cubic perovskite strontium germanate was studied in revTPSS, where its formation energy equals -2.3 eV per atom.